First-principles data

According to r²SCAN, NiZrN$_2$ (No. 62) has a maximum on-site magnetic moment of 1.30 μB and a volume magnetization μ$_{0M}$ of 0.00 T.
According to r²SCAN, La$_3$MoO$_6$ (No. 148) has a cell volume per atom of 16 A^3/atom.
At the r²SCAN level, Y$_6$Co$_{13}$Cu$_5$ (No. 166) (remark: the magnetic order is undecided) shows a total magnetic moment per atom of 0.6 μ_B/atom.
At the r²SCAN level, LaF$_2$ (No. 139) shows a maximum on-site magnetic moment of 0.19 μB, a volume magnetization μ$_{0M}$ of 0.00 T, a magnitude of the spin polarisation P at the Fermi energy of 0.00 % and a ferromagnetic stabilization energy relative to the lowest competing magnetic order of -5 meV per magnetic atom.